{"compound": "MnPt₂Ag", "space_group": "#123", "method": "r2SCAN", "worst-axis resistivity scaling figure of merit ρ0 × λ [×10⁻¹⁶ Ω m²]": 18.6}